formula, symmetry, case, method, energy relative to the Cm order with 50% unlike pairs [meV/atom]
W4S5Se3, Cm, Cm order with 25% unlike pairs, GFN1-xTB (tight binding), 12.36